Calculated properties

CdZnO2 (space group P3m1), -2.25% biaxial strain in the (0001) plane
functional: PET-OMAD-S+D3(BJ) (machine-learned potential)
V/N: 13.2 Å^3/atom